First-principles data

Formula  Space group  Case  Functional  Surface energy [J/m2]
BaGeOsO₆  P312, #149  (112̄0) surface plane, film thickness 7.7 Å  MACE-MPA-0 (machine-learned potential)  0.48